First-principles data

According to GGA-PBE, S substituting for N in Cu4SnN4 (P-43m) (1 in 16) has a lattice parameter a of 4.849 Å, a mean dopant-site bond length (CN = 5) of 2.374 Å and a ΔV_atom/V_atom of 2.558 %. At the SCAN level, FeB-type HfSi (remark: doubtful: it includes the strain energy of another functional's geometry) shows a ΔHf of -0.81 eV atom⁻¹. In the lab, HfSi (Pnma) shows a formation enthalpy of -142 kJ/mol (298 K). At the LDA level, Ni2GeSi (Pmn21) (remark: doubtful) shows an electronic density of states near the Fermi level (within about 0.2 eV) of 0.314 states/eV per atom. According to r²SCAN, the neutral In vacancy (site 5 of 6) in In6As5Sb (Pm) (24 atoms/cell) has an average displacement of first-nearest-neighbor atoms away from the defect site of -0.192 Å and a largest displacement of a host atom of 0.255 Å.